We ran HISS on a Ga vacancy adjacent to a Zr dopant on a Ga site (VGa–ZrGa) in beta-Ga₂O₃ (first Ga site 4-coordinate by O, mean 1.84 Å, second Ga site 4-coordinate by O, mean 1.84 Å, spin-only moments 2 μB (charge +2) and 1 μB (charge +1)) (remark: the same atoms are lower as another defect; one charge is never the lowest (negative U); the pair isn't bound at some charges; one vibration describes it poorly; such values missed their lab check) and found that its Huang–Rhys S of the final charge state +2 after a vertical transition at the geometry of charge state +1 is 75, its energy of the effective phonon mode at charge +2, 1D configuration coordinate for the +2/+1 transition is 20 meV, its Huang–Rhys S of the final charge state +1 after a vertical transition at the geometry of charge state +2 is 82, its energy of the effective phonon mode at charge +1, 1D configuration coordinate for the +2/+1 transition is 31 meV and its photoluminescence linewidth at 0 K for recombination of a conduction-band electron with the defect in charge state +2 is 0.53 eV. When a Si vacancy adjacent to a Sn dopant on a Si site (VSi–SnSi) in low quartz (SiO₂) (total magnetic moment 0 μB for q = 0 and 1 μB for q = -1) is calculated with DD-r2SCAN (remark: a lower electronic state was found; the same atoms are lower as another defect; one vibration describes it poorly; such values missed their lab check), the Huang–Rhys S of the final charge state 0 after a vertical transition at the geometry of charge state -1 is 50, the energy of the effective phonon mode at charge 0, 1D configuration coordinate for the 0/-1 transition is 89 meV, the Huang–Rhys S of the final charge state -1 after a vertical transition at the geometry of charge state 0 is 110 and the energy of the effective phonon mode at charge -1, 1D configuration coordinate for the 0/-1 transition is 31 meV. When an Au dopant on a Zr site (AuZr) in monoclinic ZrO₂ (overall spin moment 1 μB when the defect charge is -2, 0 μB when it is -3, metastable arrangement when it is -2) is calculated with DD-r2SCAN (remark: it has rearranged away from the named sites; one vibration describes it poorly; such values missed their lab check), the Huang–Rhys S of the final charge state -2 after a vertical transition at the geometry of charge state -3 is 94, the energy of the effective phonon mode at charge -2, 1D configuration coordinate for the -2/-3 transition is 16 meV, the Huang–Rhys S of the final charge state -3 after a vertical transition at the geometry of charge state -2 is 85 and the energy of the effective phonon mode at charge -3, 1D configuration coordinate for the -2/-3 transition is 18 meV. We ran r2SCAN on Mg on Hf's site next to a vacancy of O in monoclinic HfO2 in P21/c (on the O site with 3 Hf neighbours at a mean 2.08 Å, net spin 0 μB at charge +2 and 1 μB at charge +1) (remark: one charge is never the lowest (negative U); one vibration describes it poorly; from an extrapolated curve; such values missed their lab check) and found that its Huang–Rhys S of the final charge state +2 after a vertical transition at the geometry of charge state +1 is 36. When Co on La's site in hexagonal La2O3 in P-3m1 (net spin 3 μB at charge -1 and 2 μB at charge -2, in a metastable form at charge -1) is calculated with DD-r2SCAN (remark: it has rearranged away from the named sites; one vibration describes it poorly; from an extrapolated curve; such values missed their lab check), the Huang–Rhys S of the final charge state -2 after a vertical transition at the geometry of charge state -1 is 84. When substitutional Sn adjacent to substitutional S (SnGe–SGe) in alpha-Ge (total magnetic moment 1 μB for q = +1 and 0 μB for q = 0) is calculated with DD-r2SCAN (remark: it has rearranged away from the named sites; one vibration describes it poorly; from an extrapolated curve; such values missed their lab check), the Huang–Rhys S of the final charge state +1 after a vertical transition at the geometry of charge state 0 is 42. We ran r2SCAN on H at an interstitial site (Hᵢ) in α-quartz GeO₂ in P3₁21 (total magnetic moment 1 μB for q = 0 and 0 μB for q = -1) (remark: one charge is never the lowest (negative U); one vibration describes it poorly; such values missed their lab check) and found that its Huang–Rhys S of the final charge state 0 after a vertical transition at the geometry of charge state -1 is 130, its energy of the effective phonon mode at charge 0, 1D configuration coordinate for the 0/-1 transition is 17 meV, its energy of the effective phonon mode at charge -1, 1D configuration coordinate for the 0/-1 transition is 25 meV and its emission FWHM at 0 K for hole capture in charge state -1 is 0.48 eV. We ran HISS on a Ga vacancy adjacent to a Zn dopant on a Ga site (VGa–ZnGa) in ZB GaAs (total magnetic moment 2 μB for q = 0 and 1 μB for q = -1) (remark: the same atoms are lower as another defect; it has rearranged away from the named sites; one vibration describes it poorly; such values missed their lab check) and found that its Huang–Rhys S of the final charge state 0 after a vertical transition at the geometry of charge state -1 is 40, its energy of the effective phonon mode at charge 0, 1D configuration coordinate for the 0/-1 transition is 15 meV, its Huang–Rhys S of the final charge state -1 after a vertical transition at the geometry of charge state 0 is 43, its energy of the effective phonon mode at charge -1, 1D configuration coordinate for the 0/-1 transition is 16 meV, its photoluminescence linewidth at 0 K for recombination of a conduction-band electron with the defect in charge state 0 is 0.07 eV and its emission FWHM at 0 K for hole capture in charge state -1 is 0.08 eV. When H at an interstitial site adjacent to a S dopant on a C site (Hᵢ–S_C) in 4H-SiC in P6₃mc (at a cubic (k) C lattice site, total spin moment 0 μB in the +3 charge state and 1 μB in the +2 charge state) is calculated with HSE06 (remark: a lower electronic state was found; it has rearranged away from the named sites; one charge is never the lowest (negative U); the pair isn't bound at some charges; one vibration describes it poorly; from an extrapolated curve; such values missed their lab check), the Huang–Rhys S of the final charge state +2 after a vertical transition at the geometry of charge state +3 is 12. We ran DD-r2SCAN on F at an interstitial site adjacent to a P dopant on a N site (Fᵢ–P_N) in wurtzite GaN in P6₃mc (total magnetic moment 0 μB for q = +1 and 1 μB for q = 0) (remark: one charge is never the lowest (negative U); one vibration describes it poorly; such values missed their lab check) and found that its Huang–Rhys S of the final charge state +1 after a vertical transition at the geometry of charge state 0 is 66, its energy of the effective phonon mode at charge +1, 1D configuration coordinate for the +1/0 transition is 23 meV, its Huang–Rhys S of the final charge state 0 after a vertical transition at the geometry of charge state +1 is 66 and its energy of the effective phonon mode at charge 0, 1D configuration coordinate for the +1/0 transition is 31 meV. We ran HSE06 on a F dopant on an O site (FO) in HfSiO₄ in I4₁/amd (total magnetic moment 0 μB for q = +1 and 1 μB for q = 0) (remark: one charge is never the lowest (negative U); one vibration describes it poorly; such values missed their lab check) and found that its Huang–Rhys S of the final charge state +1 after a vertical transition at the geometry of charge state 0 is 52, its energy of the effective phonon mode at charge +1, 1D configuration coordinate for the +1/0 transition is 61 meV, its energy of the effective phonon mode at charge 0, 1D configuration coordinate for the +1/0 transition is 41 meV and its emission FWHM at 0 K for hole capture in charge state 0 is 0.64 eV. We ran HSE06 on Ni at an interstitial site (Niᵢ) in corundum (Al₂O₃) (total magnetic moment 1 μB for q = -1 and 0 μB for q = -2) (remark: one charge is never the lowest (negative U); one vibration describes it poorly; from an extrapolated curve; such values missed their lab check) and found that its Huang–Rhys S of the final charge state -2 after a vertical transition at the geometry of charge state -1 is 35. We ran HISS on Te on O's site in wurtzite ZnO in P63mc (net spin 0 μB at charge +2 and 1 μB at charge +1) (remark: a lower electronic state was found; one vibration describes it poorly; such values missed their lab check) and found that its Huang–Rhys S of the final charge state +2 after a vertical transition at the geometry of charge state +1 is 40, its energy of the effective phonon mode at charge +2, 1D configuration coordinate for the +2/+1 transition is 38 meV, its Huang–Rhys S of the final charge state +1 after a vertical transition at the geometry of charge state +2 is 67 and its energy of the effective phonon mode at charge +1, 1D configuration coordinate for the +2/+1 transition is 30 meV. We ran DD-r2SCAN on C on Al's site in wurtzite AlN in P63mc (net spin 0 μB at charge +1 and 1 μB at charge 0) (remark: one vibration describes it poorly; from an extrapolated curve; such values missed their lab check) and found that its Huang–Rhys S of the final charge state 0 after a vertical transition at the geometry of charge state +1 is 67. We ran r2SCAN on Al on Si's site next to O on N's site in beta-Si3N4 in P63/m (on the N site with 3 Si neighbours at a mean 1.73 Å, net spin 0 μB at charge 0 and 1 μB at charge -1) (remark: one charge is never the lowest (negative U); one vibration describes it poorly; from an extrapolated curve; such values missed their lab check) and found that its Huang–Rhys S of the final charge state -1 after a vertical transition at the geometry of charge state 0 is 59. When an Au dopant on a Hf site (AuHf) in HfZrO₄ in Pc (total magnetic moment 1 μB for q = -2 and 0 μB for q = -3) is calculated with r2SCAN (remark: it has rearranged away from the named sites; one vibration describes it poorly; such values missed their lab check), the Huang–Rhys S of the final charge state -2 after a vertical transition at the geometry of charge state -3 is 81, the energy of the effective phonon mode at charge -2, 1D configuration coordinate for the -2/-3 transition is 17 meV, the Huang–Rhys S of the final charge state -3 after a vertical transition at the geometry of charge state -2 is 64, the energy of the effective phonon mode at charge -3, 1D configuration coordinate for the -2/-3 transition is 17 meV and the photoluminescence linewidth at 0 K for recombination of a conduction-band electron with the defect in charge state -2 is 0.38 eV.